Relaxed structures from a DFT study of these cases:
- the reaction Zn* + Cl* + Htfac(g) → Zn(tfac)* + HCl(g) (tfac = trifluoroacetylacetonate) at a top Zn atom (originally bonded to 4 Cl) on δ-ZnCl2(100)
- the reaction Zn(tfac)* + Cl* → Zn vacancy + ZnCl(tfac)(g) (tfac = trifluoroacetylacetonate) at a top Zn atom (originally bonded to 4 Cl) on δ-ZnCl2(100)
- the reaction Zn* + 2 Cl* → Zn vacancy + ZnCl2(g) at a top Zn atom (originally bonded to 4 Cl) on δ-ZnCl2(100)
- the reaction Zn* + 2 Cl* + Htfac(g) → Zn vacancy + ZnCl(tfac)(g) + HCl(g) (tfac = trifluoroacetylacetonate) at a top Zn atom (originally bonded to 4 Cl) on δ-ZnCl2(100)
- the vacancy left by removing a top Zn atom (originally bonded to 4 Cl) and 2 Cl on δ-ZnCl2(100)
- the etch reaction ZnCl2(s) + Htfac(g) → ZnCl(tfac)(g) + HCl(g) (tfac = trifluoroacetylacetonate) of bulk ZnCl2 (Pna21)
- a top Zn atom (originally bonded to 4 Cl) carrying 1 tfac (the surface has 1 Cl fewer; tfac = trifluoroacetylacetonate) on δ-ZnCl2(100)

They can include metastable forms and reference structures, such as a clean host or a free molecule. Learned potentials proposed many of the starting structures, and made any amorphous part.

A slab (C5Cl47F3H4O2Zn24), relaxed in r2SCAN+rVV10 with the first 25 atoms held:
85
Lattice="14.2558 0 0 6.3256 12.7756 0 0 0 30" pbc="T T F"
Cl 6.195 4.799 6
Cl 2.006 2.344 6.452
Cl 12.91 4.214 7.251
Cl 17.442 6.959 7.283
Cl 15.6 10.086 7.442
Zn 5.166 5.854 7.519
Cl 10.482 6.869 7.508
Cl 8.412 10.094 7.647
Cl 7.174 0.684 7.755
Zn 14.795 3.113 7.762
Cl 14.066 0.387 8.644
Zn 17.054 8.763 8.643
Zn 15.07 12.024 8.582
Zn 12.102 5.801 8.713
Zn 9.831 8.683 8.748
Cl 10.554 0.621 8.873
Cl 4.771 3.65 9.021
Cl 8.427 3.988 9.052
Cl 6.236 7.026 9.148
Cl 18.858 10.069 9.106
Zn 7.963 11.846 9.054
Zn 6.776 2.445 9.185
Cl 13.71 7.322 9.242
Cl 11.514 10.148 9.256
Cl 3.399 0.429 9.473
Zn 18.573 12.204 9.762
Cl 15.344 3.501 9.922
Zn 3.106 2.541 10.226
Zn 7.901 5.886 10.197
Cl 11.583 4.415 10.439
Zn 13.204 9.223 10.463
Cl 16.64 7.71 10.649
Cl 14.673 11.013 10.593
Cl 9.319 7.602 10.681
Cl 7.483 10.673 10.95
Cl 6.359 1.311 11.112
Cl 18.716 12.632 11.996
Cl 7.156 5.147 12.227
Cl 14.604 5.653 12.339
Cl 5.541 8.413 12.325
Cl 9.458 2.302 12.389
Cl 3.643 3.064 12.389
Cl 10.778 11.573 12.356
Zn 12.461 4.961 12.463
Zn 17.556 8.208 12.66
Cl 13.151 9.018 12.749
Zn 8.57 11.355 12.809
Zn 7.361 1.773 13.088
Cl 10.948 6.385 13.306
Cl 1.172 0.479 13.415
Cl 16.493 10.03 13.501
Cl 12.723 3.136 13.807
Zn 18.091 11.57 13.925
Cl 13.893 12.498 14.102
Zn 2.744 1.952 14.153
Cl 17.484 6.578 14.248
Cl 8.645 9.581 14.24
Zn 10.626 2.471 14.321
Zn 6.53 8.713 14.326
Zn 7.722 4.937 14.445
Zn 11.79 11.716 14.355
Zn 15.422 5.61 14.451
Zn 12.129 7.959 14.553
Cl 6.389 3.052 14.684
Cl 5.377 10.49 15.249
Cl 10.915 0.432 15.313
Cl 4.097 0.545 15.409
Cl 15.962 3.576 15.41
O 11.979 10.063 15.443
Cl 9.572 4.119 15.523
Cl 6.858 6.774 15.506
Cl 13.962 6.906 15.642
O 10.855 7.609 16.027
C 12.162 10.144 16.731
H 13.863 11.401 16.826
H 12.341 12.262 16.987
C 11.038 8.014 17.199
C 12.864 11.344 17.268
C 11.729 9.156 17.608
F 9.137 6.863 17.997
F 11.067 5.915 18.267
C 10.426 7.091 18.267
H 12.948 11.31 18.351
H 11.88 9.313 18.664
F 10.507 7.604 19.504

A slab (C5Cl47F3H4O2Zn24), relaxed in r2SCAN+rVV10 with the first 25 atoms held:
85
Lattice="14.2558 0 0 6.3256 12.7756 0 0 0 30" pbc="T T F"
Cl 6.195 4.799 6
Cl 2.006 2.344 6.452
Cl 12.91 4.214 7.251
Cl 17.442 6.959 7.283
Cl 15.6 10.086 7.442
Zn 5.166 5.854 7.519
Cl 10.482 6.869 7.508
Cl 8.412 10.094 7.647
Cl 7.174 0.684 7.755
Zn 14.795 3.113 7.762
Cl 14.066 0.387 8.644
Zn 17.054 8.763 8.643
Zn 15.07 12.024 8.582
Zn 12.102 5.801 8.713
Zn 9.831 8.683 8.748
Cl 10.554 0.621 8.873
Cl 4.771 3.65 9.021
Cl 8.427 3.988 9.052
Cl 6.236 7.026 9.148
Cl 18.858 10.069 9.106
Zn 7.963 11.846 9.054
Zn 6.776 2.445 9.185
Cl 13.71 7.322 9.242
Cl 11.514 10.148 9.256
Cl 3.399 0.429 9.473
Zn 18.573 12.204 9.762
Cl 15.344 3.501 9.922
Zn 3.107 2.541 10.226
Zn 7.901 5.886 10.197
Cl 11.583 4.415 10.439
Zn 13.204 9.223 10.463
Cl 16.64 7.71 10.649
Cl 14.672 11.013 10.593
Cl 9.32 7.602 10.681
Cl 7.483 10.673 10.95
Cl 6.359 1.313 11.112
Cl 18.716 12.632 11.996
Cl 7.159 5.149 12.228
Cl 14.603 5.653 12.34
Cl 5.54 8.413 12.325
Cl 9.459 2.305 12.389
Cl 3.643 3.066 12.389
Cl 10.777 11.574 12.355
Zn 12.461 4.959 12.463
Zn 17.554 8.208 12.66
Cl 13.149 9.017 12.749
Zn 8.57 11.355 12.809
Zn 7.361 1.775 13.088
Cl 10.947 6.383 13.308
Cl 1.173 0.48 13.414
Cl 16.492 10.03 13.5
Cl 12.724 3.134 13.805
Zn 18.091 11.569 13.925
Cl 13.893 12.499 14.099
Zn 2.744 1.953 14.152
Cl 17.482 6.58 14.249
Cl 8.645 9.58 14.239
Zn 10.626 2.469 14.322
Zn 6.53 8.713 14.326
Zn 7.725 4.938 14.447
Zn 11.79 11.719 14.354
Zn 15.42 5.611 14.452
Zn 12.128 7.958 14.551
Cl 6.39 3.053 14.684
Cl 5.377 10.49 15.248
Cl 10.913 0.43 15.313
Cl 4.098 0.547 15.409
Cl 15.961 3.577 15.41
O 11.978 10.067 15.441
Cl 9.573 4.117 15.526
Cl 6.857 6.774 15.506
Cl 13.958 6.905 15.643
O 10.851 7.615 16.025
C 12.163 10.148 16.729
H 13.876 11.385 16.829
H 12.364 12.267 16.97
C 11.032 8.022 17.197
C 12.873 11.345 17.263
C 11.724 9.163 17.606
F 9.134 6.856 17.984
F 11.071 5.93 18.277
C 10.417 7.099 18.264
H 12.948 11.318 18.347
H 11.875 9.32 18.662
F 10.481 7.62 19.499

A slab (C5Cl47F3H4O2Zn24), relaxed in r2SCAN+rVV10 with the first 25 atoms held:
85
Lattice="14.2558 0 0 6.3256 12.7756 0 0 0 30" pbc="T T F"
Cl 6.195 4.799 6
Cl 2.006 2.344 6.452
Cl 12.91 4.214 7.251
Cl 17.442 6.959 7.283
Cl 15.6 10.086 7.442
Zn 5.166 5.854 7.519
Cl 10.482 6.869 7.508
Cl 8.412 10.094 7.647
Cl 7.174 0.684 7.755
Zn 14.795 3.113 7.762
Cl 14.066 0.387 8.644
Zn 17.054 8.763 8.643
Zn 15.07 12.024 8.582
Zn 12.102 5.801 8.713
Zn 9.831 8.683 8.748
Cl 10.554 0.621 8.873
Cl 4.771 3.65 9.021
Cl 8.427 3.988 9.052
Cl 6.236 7.026 9.148
Cl 18.858 10.069 9.106
Zn 7.963 11.846 9.054
Zn 6.776 2.445 9.185
Cl 13.71 7.322 9.242
Cl 11.514 10.148 9.256
Cl 3.399 0.429 9.473
Zn 18.57 12.205 9.766
Cl 15.339 3.498 9.917
Zn 3.111 2.541 10.241
Zn 7.892 5.88 10.197
Zn 13.256 9.267 10.382
Cl 11.514 4.479 10.477
Cl 16.625 7.7 10.638
Cl 14.694 11.065 10.588
Cl 9.346 7.564 10.684
Cl 7.605 10.629 10.95
Cl 6.286 1.281 11.094
Cl 18.709 12.619 12.003
Cl 7.064 5.132 12.19
Cl 14.563 5.629 12.336
Cl 5.512 8.444 12.309
Cl 9.371 2.232 12.382
Cl 3.611 3.155 12.384
Zn 12.412 4.973 12.492
Zn 17.531 8.229 12.641
Cl 13.472 8.968 12.636
Cl 10.914 11.406 12.697
Zn 8.666 11.38 12.816
Zn 7.293 1.585 13.102
Cl 1.207 0.532 13.175
Cl 10.986 6.481 13.443
Cl 16.497 10.051 13.488
Cl 12.632 3.15 13.82
Zn 18.077 11.589 13.952
Zn 2.697 1.987 14.113
Cl 13.878 12.356 14.115
Cl 17.455 6.598 14.237
Zn 10.535 2.432 14.302
Zn 12.408 7.991 14.34
Zn 6.432 8.72 14.339
Cl 8.518 9.616 14.288
Zn 7.569 4.849 14.399
Zn 15.423 5.586 14.429
Cl 6.328 2.941 14.658
Zn 11.8 11.653 14.84
Cl 10.897 0.442 15.337
Cl 5.287 10.461 15.317
Cl 15.861 3.574 15.393
O 11.657 9.475 15.415
Cl 3.885 0.635 15.467
Cl 9.485 4.133 15.456
Cl 6.802 6.737 15.474
Cl 13.946 6.876 15.656
H 9.791 7.625 15.832
C 11.074 9.166 16.548
H 11.254 7.042 16.625
C 10.471 7.808 16.666
O 12.323 11.82 16.75
H 9.932 7.687 17.602
C 11.042 10.023 17.634
C 11.741 11.235 17.686
H 10.548 9.683 18.532
F 6.301 0.194 19.051
C 11.807 11.929 19.062
F 10.578 12.356 19.407
F 12.219 11.073 20.013

A slab (C5Cl47F3H4O2Zn24), relaxed in r2SCAN+rVV10 with the first 25 atoms held:
85
Lattice="14.2558 0 0 6.3256 12.7756 0 0 0 30" pbc="T T F"
Cl 6.195 4.799 6
Cl 2.006 2.344 6.452
Cl 12.91 4.214 7.251
Cl 17.442 6.959 7.283
Cl 15.6 10.086 7.442
Zn 5.166 5.854 7.519
Cl 10.482 6.869 7.508
Cl 8.412 10.094 7.647
Cl 7.174 0.684 7.755
Zn 14.795 3.113 7.762
Cl 14.066 0.387 8.644
Zn 17.054 8.763 8.643
Zn 15.07 12.024 8.582
Zn 12.102 5.801 8.713
Zn 9.831 8.683 8.748
Cl 10.554 0.621 8.873
Cl 4.771 3.65 9.021
Cl 8.427 3.988 9.052
Cl 6.236 7.026 9.148
Cl 18.858 10.069 9.106
Zn 7.963 11.846 9.054
Zn 6.776 2.445 9.185
Cl 13.71 7.322 9.242
Cl 11.514 10.148 9.256
Cl 3.399 0.429 9.473
Zn 18.573 12.204 9.763
Cl 15.345 3.496 9.921
Zn 3.111 2.541 10.231
Zn 7.902 5.886 10.192
Cl 11.601 4.379 10.416
Zn 13.203 9.223 10.461
Cl 14.67 11.013 10.592
Cl 9.321 7.599 10.679
Cl 16.64 7.71 10.65
Cl 7.507 10.671 10.955
Cl 6.35 1.319 11.11
Cl 18.708 12.617 12.001
Cl 7.136 5.17 12.224
Cl 14.612 5.642 12.335
Cl 5.519 8.42 12.331
Cl 9.45 2.341 12.383
Cl 3.64 3.084 12.393
Zn 12.478 4.925 12.436
Cl 10.811 11.579 12.44
Zn 17.531 8.221 12.669
Cl 13.163 8.991 12.743
Zn 8.592 11.383 12.807
Zn 7.358 1.774 13.085
Cl 10.946 6.336 13.263
Cl 1.172 0.504 13.382
Cl 16.464 10.039 13.504
Cl 12.73 3.117 13.804
Zn 18.063 11.571 13.936
Cl 13.906 12.508 14.074
Zn 2.735 1.969 14.153
Zn 10.626 2.463 14.31
Cl 17.448 6.609 14.278
Zn 6.514 8.737 14.322
Cl 8.617 9.614 14.252
Zn 7.723 4.937 14.426
Zn 15.396 5.614 14.457
Zn 12.104 7.937 14.5
Zn 11.799 11.807 14.473
Cl 6.392 3.062 14.682
Cl 10.901 0.44 15.319
Cl 5.34 10.483 15.269
Cl 15.944 3.588 15.417
Cl 4.058 0.601 15.457
Cl 9.574 4.122 15.521
Cl 6.883 6.788 15.505
O 12.043 10.085 15.459
Cl 13.882 6.858 15.645
O 10.721 7.693 15.884
C 12.215 9.986 16.743
F 14.39 10.858 16.868
F 12.753 12.273 17.033
C 10.813 8.004 17.096
C 13.155 11.026 17.355
C 11.67 9.041 17.566
H 8.922 7.376 17.785
H 10.182 6.172 17.948
C 9.97 7.238 18.061
H 11.86 9.116 18.626
F 13.221 10.958 18.687
H 10.122 7.546 19.092

A molecule (C5ClF3H4O2Zn), relaxed in r2SCAN+rVV10:
16
C5ClF3H4O2Zn
Zn -1.12 -2.112 0.932
Cl -2.039 -3.818 1.698
O 0.714 -1.685 0.586
C 1.056 -0.555 0.116
C 2.576 -0.442 -0.073
F 3.2 -0.621 1.099
F 3.005 -1.386 -0.92
F 2.953 0.749 -0.561
C 0.255 0.52 -0.225
C -1.149 0.53 -0.098
C -1.921 1.746 -0.501
O -1.842 -0.44 0.345
H 0.735 1.405 -0.612
H -2.508 2.091 0.352
H -2.633 1.469 -1.28
H -1.282 2.549 -0.857
